{"compound": "α-cristobalite SiO2(101) with 4.9 single silanols per nm²", "system": "reaction Hf-O-H* + ZrCl4 → Hf-O-ZrCl3* + HCl (next cycle's ligand exchange; following O-H* + HfCl4 → O-HfCl3* + HCl and then O-HfCl3* + H2O → O-HfCl2(OH)* + HCl and then O-HfCl2(OH)* + H2O → O-HfCl(OH)2* + HCl and then O-HfCl(OH)2* + H2O → O-Hf(OH)3* + HCl; the grafted Hf is bonded to one O and one OH of the surface), 1.63 nm² cell", "method": "HSE06-D3(BJ)//r2SCAN+rVV10", "remark": "r2SCAN+rVV10 missed its lab check on barriers; a lower path may exist", "activation energy from the adsorbed state [eV]": 1.17, "Ea,overall incl. desorption (largest energy increase from any state to a later one) [eV]": 1.37}